Simulation summary

An O atom (bonded to 4 In; 3.16 Å from the defect) at an O vacancy holding one H (charge +1; as H on metal; the missing O was bonded to 2 In and 1 Ga; nearest metals In at 1.9 Å, In at 2.1 Å, Ga at 2.7 Å, Ga at 3.1 Å and Ga at 3.4 Å) in amorphous InGaZnO_x (In/Ga/Zn molar ratio 3/2/1) was studied in HSE06 on r2SCAN geometries (remark: such values missed their lab check; a learned potential made the glass), where its oxygen-17 quadrupolar coupling C_Q equals 1.51 MHz.